Compound & System & Theory & Remark & W 4f7/2 core-level binding energy relative to E$_F$ (calibrated against one experimental peak) [eV] \\
\hline
bare WC(0001), ending in W & surface W atom (bonded to 6 C; 2.8 Å below the surface's top heavy atom; one of 12 alike) & RPBE ΔSCF on r2SCAN+rVV10 geometries & its lab check passed, but had no case like this; the slab is probably too thin, so it may be 0.4 eV off; its calibration, in a metal, may not carry over & 31.73 \\